Simulation summary

An In atom (with a share of the trapped electrons; neighbours O at 2.07, 2.16, 2.26, 2.37 and 2.39 Å; nearest metal In at 2.94 Å; 6.71 Å from the defect) at an O vacancy holding one H (charge -1; as H on metal; the missing O was bonded to 3 In and 1 Zn; nearest metals In at 1.8 Å, In at 2.3 Å, Zn at 2.7 Å, In at 3.7 Å and In at 3.8 Å) in amorphous oxide of In and Zn in the atomic ratio 2:1 was studied in LAK ΔSCF on r²SCAN geometries (remark: not checked against measurements; a learned potential made the glass; it may ionize in a larger cell; metals trap two of the electrons, and in HSE06 such forms are almost never as stable as charge +1; without the cell's charged background, about 0.2 eV higher per unit of positive charge), where its In 3d XPS binding energy shift vs. the mean over In atoms in the defect-free film equals -0.50 eV.

An In atom (with a share of the trapped electrons; neighbours O at 2.07, 2.19, 2.39, 2.43 and 2.49 Å; nearest metal Ga at 2.71 Å; 2.65 Å from the defect) at interstitial H (charge -1; as a hydroxyl; nearest metals Ga at 2.3 Å, Ga at 2.4 Å, In at 2.6 Å, In at 2.8 Å and Ga at 3.0 Å) in amorphous oxide of In and Ga in the atomic ratio 2:1 was studied in HSE06 ΔSCF on r²SCAN geometries (remark: not checked against measurements; a learned potential made the glass; it may ionize in a larger cell; metals trap two of the electrons, and in HSE06 such forms are almost never as stable as charge +1; includes a lasting rearrangement of the glass; without the cell's charged background, about 0.2 eV higher per unit of positive charge), where its In 3d XPS binding energy shift vs. the mean over In atoms in the defect-free film equals -0.66 eV.

An In atom (with a share of the trapped electrons; neighbours O at 2.14, 2.15, 2.17 and 2.30 Å; nearest metal In at 3.00 Å; 1.72 Å from the defect) at an O vacancy (charge 0; the missing O was bonded to 4 In; nearest metals In at 1.7 Å, In at 2.0 Å, In at 2.5 Å, In at 2.9 Å and Zn at 3.7 Å) in amorphous indium gallium zinc oxide with an atomic ratio of In:Ga:Zn = 10:1:1 was studied in r²SCAN ΔSCF (remark: not checked against measurements; a learned potential made the glass), where its In 3d XPS binding energy shift vs. the mean over In atoms in the defect-free film equals -0.13 eV.

An In atom (neighbours O at 2.10, 2.13, 2.21, 2.24, 2.26 and 2.28 Å; nearest metal In at 3.12 Å) in amorphous oxide of In and Ga in the atomic ratio 3:1 (undefected host, quenched structure no. 5) was studied in r²SCAN ΔSCF (remark: not checked against measurements; a learned potential made the glass), where its In 3d XPS binding energy shift vs. the mean over In atoms in the defect-free film equals 0.06 eV.